compound & theory & remark & single-path hopping rate in the most favorable direction at 25 °C [s⁻¹] & single-path hopping rate in the most favorable direction at 100 °C [s⁻¹] & single-path hopping rate in the most favorable direction at 250 °C [s⁻¹] & single-path hopping rate in the most favorable direction at 400 °C [s⁻¹] \\
\hline
Cu self-adatom on Cu(100) with 25 at.% Ti in the outermost layer & transition-state theory on r²SCAN+rVV10 with PBEsol's prefactor & not checked against measurements; the added element's arrangement is assumed & 68 & 10000 & 3.2e+06 & 7.8e+07 \\
single adsorbed ruthenium atom on (110)-oriented molybdenum strained 3% in biaxial tension & transition-state theory on PBEsol with r²SCAN+rVV10's prefactor & not checked against measurements & 1.5 & 400 & 230000 & 7.7e+06 \\
Ru self-adatom on Ru(0001) with 25 at.% Mn in the outermost layer & transition-state theory on PBEsol & not checked against measurements; the added element's arrangement is assumed & 290 & 31000 & 6.3e+06 & 1.2e+08 \\
lone Ru adatom on two epitaxial Nb monolayers strained to the in-plane lattice of the underlying Ta(110) & transition-state theory on PBEsol with r²SCAN+rVV10's prefactor & not checked against measurements; the added element's arrangement is assumed & 6400 & 300000 & 2.4e+07 & 2.7e+08 \\
single Ru adatom on the W(110) surface whose outermost layer is one-quarter Ir & transition-state theory on RPBE with r²SCAN+rVV10's prefactor & not checked against measurements; the added element's arrangement is assumed & 6.2e-05 & 0.13 & 740 & 92000 \\